DFT results

Task: estimate the GGA-PBEsol result for MgZnF4 (I41md).
Answer: average electronic part of the relative permittivity 2.306, directionally averaged long-wavelength refractive index 1.518 and birefringence (n_e − n_o) 0.022
Experiment gives MgZnF4 (phase not stated) a refractive index of 1.4 (at 589 nm, middle principal value).

Task: estimate the GGA-PBE result for YScAl4N6 (Cm, #8).
Answer: average electronic part of the relative permittivity 7.277 and directionally averaged long-wavelength refractive index 2.698

Task: estimate the GGA-PBE result for wolframite-type ScTaO4.
Answer: average electronic part of the relative permittivity 5.078 and directionally averaged long-wavelength refractive index 2.253

Q: What does GGA-PBEsol give for GaScIn2O6 (R3, #146)?
A: The average electronic part of the relative permittivity is 4.765, the directionally averaged long-wavelength refractive index is 2.183 and the birefringence (n_e − n_o) is -0.057.

Task: estimate the GGA-PBEsol result for MgPbTi2O6 (I4mm, #107).
Answer: average electronic part of the relative permittivity 5.404, directionally averaged long-wavelength refractive index 2.325 and birefringence (n_e − n_o) -0.050

Q: What does GGA-PBEsol give for Ac4O4Br3Cl (I4mm, #107)?
A: The average electronic part of the relative permittivity is 4.457, the directionally averaged long-wavelength refractive index is 2.111 and the birefringence (n_e − n_o) is -0.030.

Q: What does GGA-PBE give for GaBAl4N6 (Cm, #8)?
A: The average electronic part of the relative permittivity is 4.896.

Task: estimate the GGA-PBEsol result for Li2TiSiO5 (P4/nmm, #129).
Answer: average electronic part of the relative permittivity 3.595

Q: What does GGA-PBEsol give for Rb2KTaO8 (I-42m, #121)?
A: The average electronic part of the relative permittivity is 2.773, the directionally averaged long-wavelength refractive index is 1.665 and the birefringence (n_e − n_o) is 0.000.

Task: estimate the GGA-PBE result for Sr2TiPbO6 (P4mm, #99).
Answer: average electronic part of the relative permittivity 5.261 and directionally averaged long-wavelength refractive index 2.294

Q: What does GGA-PBEsol give for Mg3ZnF8 (Immm)?
A: The average electronic part of the relative permittivity is 2.125 and the directionally averaged long-wavelength refractive index is 1.458.

Task: estimate the LDA result for InScN2 (Pmmn, #59).
Answer: average electronic part of the relative permittivity 9.125 and directionally averaged long-wavelength refractive index 3.021